formula; system; method; remark; orders of magnitude by which uptake on Mo(110) is faster than on Si3N4 at 250 °C; orders of magnitude by which uptake on Mo(110) is faster than on Si3N4 at 400 °C; orders of magnitude by which uptake on Mo(110) is faster than on Si3N4 at 550 °C
bare Mo(110) vs. amorphous Si3N4 (4.3 nm⁻² NH2, 4.3 nm⁻² NH); "initial uptake of MoO2Cl2 after the inhibitor hexafluoroacetylacetone (enol) (100 Pa; a full layer wherever it stays), p_precursor = 10 Pa"; transition-state theory on optB88-vdW//r2SCAN+rVV10 (no better than guessing on published processes); "r2SCAN+rVV10 missed its lab check on sticking probabilities; first steps on ideal surfaces, not a film's selectivity; one patch of a glass that a learned potential made; the slab has a lower form; this approach missed its lab check on selectivity; uptake on Mo(110) is rough; uptake on Si3N4 may be too high"; -2.5; -1.8; -1.3